DFT results

rhombohedral Ti$_3$Te$_4$ (R$\bar{3}$m)
functional: LDA+SOC
magnetization M: 0.33 μ_B/atom

tetragonal Fe$_2$PdPt (I$\bar{4}$m2)
functional: DFT (LDA)
magnetization M: 1.61 μ_B/atom

cubic Fr$_2$MoCuI$_6$ (Fm$\bar{3}$m)
functional: BEEF-vdW
remark: not the ground state
magnetization M: 0.30 μ_B/atom

MnFe2Ni (I4/mmm), +1% biaxial strain in the (001) plane
functional: r2SCAN-L
magnetization M: 1.31 μ_B/atom

Mn2AlSi (Immm)
functional: DFT (r2SCAN)
magnetization M: 1.20 μ_B/atom

tetragonal Rh$_5$Co (P4/mmm)
functional: PBEsol+SOC
magnetization M: 0.00 μ_B/atom

cubic NiCu$_7$ (Fm$\bar{3}$m), on the lattice of PdCu7
functional: DFT (PBEsol)
magnetization M: 0.00 μ_B/atom

rhombohedral VMoF$_6$ (R$\bar{3}$), +1.5% uniaxial strain along [11-20]
functional: HISS
magnetization M: 0.62 μ_B/atom

orthorhombic MgMn$_3$STe$_3$ (Amm2)
functional: WC
remark: not the ground state
magnetization M: 1.88 μ_B/atom

monoclinic Eu$_2$HfZrP$_4$ (P2/m)
functional: hybrid DFT (HSE06)
remark: not the ground state
magnetization M: 1.74 μ_B/atom

orthorhombic CuGeO$_3$, +0.5% biaxial strain in the (001) plane
functional: r2SCAN+rVV10
remark: not the ground state
magnetization M: 0.20 μ_B/atom

rhombohedral FeScF$_6$ (R$\bar{3}$), on the lattice of FeAuF6
functional: DFT (LDA)
magnetization M: 0.62 μ_B/atom

HfCo2Cu (P4/mmm), on the lattice of HfRh2Cu
functional: r2SCAN+SOC
magnetization M: 0.23 μ_B/atom

Fe7Pt (Im-3m)
functional: hybrid DFT (HSE06)
magnetization M: 2.59 μ_B/atom

monoclinic Gd$_3$RbTl$_2$S$_6$ (C2/m)
functional: DFT (r2SCAN)
magnetization M: 1.75 μ_B/atom

hexagonal FeSi (P6/mmm), on the lattice of FeGe
functional: r2SCAN+SOC
magnetization M: 1.06 μ_B/atom
experiment: unstrained FeSi (phase not stated): saturation moment per atom 0.1 μB (5 K, disordered alloy, per Fe atom, magnetisation measurements)

orthorhombic Y$_2$Co$_3$RuP$_4$ (C222)
functional: DFT (r2SCAN)
magnetization M: 0.21 μ_B/atom

trigonal LuMn$_2$O$_6$ (P$\bar{3}$1m)
functional: hybrid DFT (HSE06)
magnetization M: 0.56 μ_B/atom

monoclinic CsVS$_2$ (C2/c), -3% uniaxial strain along [010]
functional: MS-PBEl
magnetization M: 0.00 μ_B/atom

CdI2-type VI$_2$, -3% uniaxial strain along [1-100]
functional: r2SCAN+D3(BJ)+SOC
magnetization M: 1.00 μ_B/atom

monoclinic NiP$_2$O$_6$ (C2/m)
functional: LC-ωPBE
magnetization M: 0.22 μ_B/atom

rhombohedral TlMnF$_6$ (R$\bar{3}$)
functional: rMS-RPBEl
magnetization M: 0.50 μ_B/atom

rutile VO$_2$
functional: MS2
magnetization M: 0.33 μ_B/atom

cubic ErInCu$_4$ (F$\bar{4}$3m)
functional: hybrid DFT (HSE06)
remark: doubtful: the run may have ended in a false, metastable or unconverged electronic or spin state
magnetization M: 0.15 μ_B/atom